DFT results

[HSE06] IGZO in P2/m, F_{O}-Si_{Ga} pair, ordered alloy structure (remark: shallow levels aren't counted): sole stable charge state q = 2 e